r2SCAN run on orthorhombic AlGaPAs (Pmm2) finished: unit cell dimension a = 3.936 Å, cell parameter along the b axis = 3.936 Å, c-axis length = 5.564 Å